Task: estimate the r²SCAN result for neutral interstitial Cs (Cs_i) in orthorhombic Cs4AuBr3 (Cmmm) (pure-element reservoirs, 32-atom supercell).
Answer: defect formation energy 1.35 eV

Q: What does r2SCAN+rVV10 give for a neutral Xe interstitial defect (Xe_i) in tetragonal HfMoO4 (I41/amd) (pure-element reservoirs, 24-atom supercell) (remark: doubtful)?
A: The defect formation energy is 11.81 eV.

Task: estimate the r2SCAN+rVV10 result for a neutral O interstitial defect (O_i) in tetragonal Nb3Cu (P4/nmm) (Cu-rich case, periodic cell with 32 atoms).
Answer: defect formation energy -3.30 eV

Task: estimate the MACE-MPA-0 (machine-learned potential) result for a neutral Te-on-Se antisite in Sc6PTe3Se2 (C2/m) (36-atom cell, from the pure elements).
Answer: defect formation energy 1.11 eV

Task: estimate the HSE06+D3(BJ) result for a neutral Ti interstitial in TiPt4Se5Te5 (P3m1) (45-atom cell, from the pure elements) (remark: doubtful: it includes the strain energy of another functional's geometry).
Answer: defect formation energy -1.88 eV

Q: What does HSE06 give for neutral interstitial Sc (Sc_i) in rhombohedral CsScS2 (R-3m) (pure-element reservoirs, 28-atom supercell) (remark: doubtful: it includes the strain energy of another functional's geometry)?
A: The defect formation energy is 2.45 eV.

Q: What does r2SCAN+rVV10 give for a neutral F interstitial defect (F_i) in orthorhombic B4P3Sb (Amm2) (pure-element reservoirs, 64-atom supercell)?
A: The defect formation energy is 0.69 eV.

Q: What does r²SCAN give for neutral interstitial S (S_i) in rhombohedral Ni6AgS8 (R-3) (pure-element reservoirs, 30-atom supercell)?
A: The defect formation energy is 1.53 eV.

Q: What does r2SCAN+D3(BJ)-ATM give for a neutral vacancy on the Mg sublattice (V_Mg) (12-fold site) in orthorhombic Mg2Rh (Cmcm) (Mg-rich case, periodic cell with 36 atoms) (remark: doubtful: it includes the strain energy of another functional's geometry)?
A: The defect formation energy is 0.98 eV.

Task: estimate the PET-OMat-S (machine-learned potential) result for a neutral Mg-on-Zn antisite (15-fold site) in MgCu6Zn6 (P6/mmm) (39-atom cell, from the pure elements).
Answer: defect formation energy -0.27 eV

Task: estimate the r²SCAN result for neutral interstitial O (O_i) in rhombohedral YScO2 (R-3m) (pure-element reservoirs, 28-atom supercell) (remark: doubtful).
Answer: defect formation energy -6.34 eV

Task: estimate the vdW-DF3-opt1 result for neutral Y on the Ga site (Y_Ga) in hexagonal CaYPd4Ga2 (P-6m2) (pure-element reservoirs, 32-atom supercell) (remark: doubtful: it includes the strain energy of another functional's geometry).
Answer: defect formation energy 0.40 eV